[DFT-LDA] Ba₂Br₂CsP [P6̄m2]: CBM effective mass = 0.34 mₑ
[r2SCAN meta-GGA] InGa2AlO6 [R3], -0.5% uniaxial strain along [1-100]: CBM effective mass = 0.27 mₑ
[DFT-LDA] MoSe₆Te₂W₃ [Pmm2]: CBM effective mass = 0.63 mₑ
[DFT (PBE)] Ge₅Si₉ [R3m]: CBM effective mass = 0.27 mₑ